First-principles data

At the HISS level, Ge DB with Ge_2O backbonding near the HfO$_{2}$/Ge(001) interface (0.4 Å into the Ge from interface 2, the lower (001) face of Ge against HfO2, total charge 0, reaction: Ge-H + H′2 → Ge-H′ + HH′) (remark: one path at one site in one model; an end point may not be fully relaxed; the path dips below its start; not checked against measurements) shows an initial state (IS) energy with the noninteracting neutral passivated defect and H$_{2}$ gas molecule as the reference of 0.57 eV.
At the r2SCAN level, a threefold-coordinated Ga atom with one dangling bond and three N neighbours, near the interface between SiO$_{2}$ and the polar faces of Al$_{0.25}$Ga$_{0.75}$N (0.6 Å into the Al0.25Ga0.75N from interface 1, the metal face, (0001), of Al0.25Ga0.75N against SiO2, total charge 0, reaction: Ga-H + H′2 → Ga-H′ + HH′) (remark: one path at one site in one model; not checked against measurements) shows an initial state (IS) energy with the noninteracting neutral passivated defect and H$_{2}$ gas molecule as the reference of 0.01 eV and a relative energy of the final state (zero = neutral passivated site alone + H$_{2}$ gas) of 0.01 eV.
At the r2SCAN level, the Si dangling bond with one back bond each to Ge, O and Si near the SiO$_{2}$/Si$_{0.5}$Ge$_{0.5}$(001) interface (Si$_{0.5}$Ge$_{0.5}$ strained to Si) (0.7 Å into the Si0.5Ge0.5 from interface 2, total charge 0, reaction: Si-H + H′2 → Si-H′ + HH′) (remark: one path at one site in one model; the reactants have a lower arrangement; the same calculation in HSE06 missed its lab check) shows an initial state (IS) energy with the noninteracting neutral passivated defect and H$_{2}$ gas molecule as the reference of 0.66 eV.
According to HSE06+D3(BJ), an O dangling bond with a single Si back neighbor near the interface of an amorphous SiO$_{2}$ film on monolayer MoS$_{2}$ (1.1 Å into the amorphous SiO2 from interface 2, total charge 0, reaction: O-H + H′2 → O-H′ + HH′) (remark: one path at one site in one model; this method missed its lab check) has an initial state (IS) energy with the noninteracting neutral passivated defect and H$_{2}$ gas molecule as the reference of -0.16 eV, an E$_{TS}$ − [E(neutral passivated site) + E(H$_{2}$, gas)] of 2.87 eV and a relative energy of the final state (zero = neutral passivated site alone + H$_{2}$ gas) of -0.14 eV.
According to HSE06, a Si dangling-bond defect with mixed Si2O back-bonding near the Si(001)-SiO$_{2}$ interface (model 3) (0.7 Å into the Si from interface 2, total charge 0, reaction: Si-H + H′2 → Si-H′ + HH′) (remark: one path at one site in one model; this method missed its lab check) has an initial state (IS) energy with the noninteracting neutral passivated defect and H$_{2}$ gas molecule as the reference of 0.80 eV and an E$_{TS}$ − [E(neutral passivated site) + E(H$_{2}$, gas)] of 2.24 eV.
According to r²SCAN+rVV10, a threefold-coordinated Ga with a dangling bond, bonded to two As and one O, near the interface of Al$_{2}$O$_{3}$ on the cation-terminated In$_{0.5}$Ga$_{0.5}$As(001) surface (0.5 Å into the In0.5Ga0.5As from interface 2, the lower cation-terminated (001) face of In0.5Ga0.5As against Al2O3, total charge 0, reaction: among the atoms of Ga-H + H′2, a step that breaks In-H and H-H and forms Ga-H, In-O and H-H) (remark: one path at one site in one model; the reactants have a lower arrangement; not checked against measurements) has an initial state (IS) energy with the noninteracting neutral passivated defect and H$_{2}$ gas molecule as the reference of 0.55 eV.
According to HISS, a near-interface Si dangling bond backed by three Si, Al$_{2}$O$_{3}$ on Si(001) (0.5 Å into the Si from interface 2, the lower (001) face of Si against Al2O3, total charge 0, reaction: Si-H + H′2 → Si-H′ + HH′) (remark: one path at one site in one model; the same calculation in HSE06 missed its lab check) has an initial state (IS) energy with the noninteracting neutral passivated defect and H$_{2}$ gas molecule as the reference of 0.12 eV, an E$_{TS}$ − [E(neutral passivated site) + E(H$_{2}$, gas)] of 2.91 eV and a relative energy of the final state (zero = neutral passivated site alone + H$_{2}$ gas) of 0.21 eV.
At the HSE06 level, an N dangling bond (backed by two Si) near the interface of Si$_{3}$N$_{4}$ on the polar faces of Al$_{0.25}$Ga$_{0.75}$N (2.4 Å into the amorphous Si3N4 from interface 2, the N face, (000-1), of Al0.25Ga0.75N against Si3N4, total charge 0, reaction: N-H + H′2 → N-H′ + HH′) (remark: one path at one site in one model; an end point may not be fully relaxed; not checked against measurements) shows an initial state (IS) energy with the noninteracting neutral passivated defect and H$_{2}$ gas molecule as the reference of 0.41 eV.